Cu (100)/NdPO4 (010); r2SCAN+rVV10 with HSE06 band edges (remark: this method failed a lab check: a barrier's change between two metals on one substrate; 4f levels left out); electron barrier 3.24 eV; hole barrier 4.27 eV
SnSe2 on PtTe2; r2SCAN+rVV10 with HSE06 band edges (remark: unreliable, as it has next to no gap; this method failed a lab check: barrier for holes); hole barrier from the lower sheet into the upper 1.56 eV